First-principles data

At the r2SCAN level, an InMgHo(11-21) slab (P-62m) (outermost layer MgIn, subsurface Ho and, on the other side, outermost layer 2 In, subsurface 2 Ho) shows a mean surface energy of 1.11 J/m² and a mean tensile surface stress averaged over directions of 0.7 N/m.
According to DD-RSH-CAM, the point defect Va$_{\mathrm{O}}$ in petedunnite (ZnCaSi$_{2}$O$_{6}$) (C2/c) (8f (0.14, 0.25, 0.68)) (remark: further charges may be stable) has a transition level above valence band (+2/0) of 5.20 eV and a transition level below conduction band (+2/0) of 3.13 eV.
At the r²SCAN with HSE06 band edges level, the point defect P$_{\mathrm{S}}$ in SrS$_{2}$ (strontium disulfide) (I4/mcm) (remark: further charges may be stable) shows a transition level above valence band (0/-1) of 0.76 eV and a transition level below conduction band (0/-1) of 1.59 eV.
At the r²SCAN with HSE06 band edges level, the point defect Va$_{\mathrm{Zr}}$ in Zr$_{3}$Ca$_{2}$O$_{8}$ (C2/m) (on the 2a site, fractional coordinates 0, 0, 0) shows a unpaired electrons (charge -1) of 1, a unpaired electrons (charge -2) of 0.00, a unpaired electrons (charge -3) of 1 and a unpaired electrons (charge -4) of 0.00.